Computed values

Compound, Symmetry, Theory, Energy of formation [eV/atom]
Cu3BiS4, P-43m, r²SCAN, -0.29
tetragonal BeCu2GeS4, "I-4, tetragonal", GGA-PBEsol, -0.56